{"formula": "α-cristobalite SiO₂(101) with a single-silanol density of 4.9 nm⁻²", "case": "band of the rock of CH3 bonded to C (mixed with the skeletal bend at CH bonded to two C and O; the 5th highest in wavenumber of 5 such; 2 modes per cell) at the reacting site after the step O-H* + Hf(OiPr)4 → O-Hf(OiPr)3* + iPrOH, 1.6 nm² surface cell", "xc": "rev-vdW-DF2", "remark": "such values missed their lab check in r2SCAN+rVV10; the product may have lower forms; less sure, as it couples to atoms that were held", "harmonic vibrational frequency (intensity-weighted average) [1/cm]": 402}